amorphous SiO₂ with 4.1×10¹⁴ OH/cm², trimethylaluminium adsorbed on a full inhibitor layer of bis(dimethylamino)dimethylsilane (bound by SiMe2(NMe2)2 + H* → SiC4H12N* + C2H7N; 2.1 per nm²), 1.45 nm² cell by rev-vdW-DF2//r2SCAN+rVV10 (remark: not checked against measurements; one patch of a glass that a learned potential made; the slab has a lower form) => adsorption energy for molecular (undissociated) adsorption, negative if favorable -1.12 eV